Simulation summary

crystal	system	theory	remark	energy of reaction from the separated gas molecule and glass, negative when energetically favored [eV]
non-crystalline InGaZnO4	reaction Ga-O + HBr → Ga-Br + H-O of one molecule with one Ga-O bond, at one 2 Å bond picked for a low transition state, with the attacked Ga bonded to 5 O, and the leaving O to 2 Ga and 2 In at angles of 93°, 100° and 121° to the bond	rev-vdW-DF2 on r²SCAN+rVV10 geometries	the same calculation in r2SCAN+rVV10 missed its lab check on reaction energies; a learned potential made the glass; other bonds change too; the search is unsure in glasses with a metal; the molecule falls apart with no barrier; the attacked bond doesn't fully break; includes a lasting rearrangement of the glass	-0.29